When an O atom (bonded to 1 In, 1 Ga and 1 Zn at 1.86 to 2.09 Å) in low-density amorphous InGaZnO4 (4.75 g/cm³) (pristine structure from quench run 5) is calculated with r2SCAN meta-GGA (remark: such values missed their lab check; a learned potential made the glass), the quadrupole coupling C_Q of ¹⁷O is 5.48 MHz and the field-gradient asymmetry η is 0.09.